Computed values

amorphous InGaZnO4 cooled from the melt at 3 K/ps, O atom (neighbours Ga at 1.82 Å (which has 4 O), Zn at 2.03 Å (4 O), In at 2.10 Å (6 O)), quenched structure 5, no defects / LAK ΔSCF on r2SCAN geometries (remark: not checked against measurements; a learned potential made the glass) / ΔBE(O 1s) relative to the O mean in the defect-free film -0.05 eV
amorphous SiO2 with 4.1 OH/nm², reaction WCl5 → WCl4* + Cl*, 1.45 nm² surface unit cell / HSE06-D3(BJ)//r2SCAN+rVV10 (remark: r2SCAN+rVV10 missed its lab check on barriers; one patch of a glass that a learned potential made; the slab has a lower form) / activation energy from the adsorbed state 3.00 eV / transition-state energy relative to the separated reactants 1.80 eV